First-principles data

- ilmenite-type lithium metaarsenate, Ge replacing As (Ge_As), 1 in 8: RPBE+D3 (remark: doubtful: it includes the strain energy of another functional's geometry) substitutional energy 0.80 eV
- PdNi₂ in I4/mmm, Au replacing Ni (Au_Ni), 1 in 18: r²SCAN (remark: doubtful: it includes the strain energy of another functional's geometry) substitutional energy 0.23 eV
- yttrium antimonide (YSb) in F-43m, Ca replacing Y (Ca_Y), 1 in 16: SevenNet-l3i5 (machine-learned potential) substitutional energy -0.69 eV
- Mo₂SeTe₃ in P3m1, P replacing Te (P_Te) (site 3 of 3), 1 in 12: PET-OMat-S (machine-learned potential) (remark: doubtful: it includes the strain energy of another functional's geometry) substitutional energy 0.40 eV
- MoWN2 in P3m1, Cr substituting for W (site 1 of 2), 1 in 8: GGA-PBEsol (remark: doubtful) substitutional energy -0.48 eV
- TiVSiGe in Pm, Ga replacing Ge (Ga_Ge), under -0.8% of biaxial strain in the (010) plane (on the ordered crystal's own axes), 1 in 6: GGA-PBEsol substitutional energy 0.02 eV
- CaCeZr₂O₇ in Imma, Sb replacing Zr (Sb_Zr) (site 2 of 2), 1 in 8: GGA-PBE substitutional energy 5.14 eV
- HfZr₃CN₃ in Pmmm, Ti replacing Hf (Ti_Hf), 1 in 4: PET-OMat-S (machine-learned potential) substitutional energy 0.57 eV